methylated amorphous SiO2 (a model of SiOCH), with 2.8 Si-CH3 and 1.4 OH per nm², benzenethiol adsorbed, 1.45 nm² cell by optB88-vdW//r2SCAN+rVV10 (remark: not checked against measurements; one patch of a glass that a learned potential made; the slab may have a lower form) → non-dissociative adsorption energy (negative if bound) -1.03 eV